- amorphous phase of GeS2, reaction S-S + H2O → S-OH + H-S of one molecule with one S-S bond, at one 2.05 Å bond picked as typical, with the attacked S bonded to 1 S and 1 Ge, and the leaving S to 1 S and 1 Ge at an angle of 101° to the bond, with the molecule beside it, before it reacts: r2SCAN+rVV10 (remark: a learned potential made the glass) distance between the attacked and leaving S atoms 2.06 Å, S–O distance (attacked atom to the molecule's O) 2.93 Å, O–H distance (O from the molecule, H the transferred atom) 0.97 Å, distance of the transferred hydrogen atom from the leaving sulfur atom 2.95 Å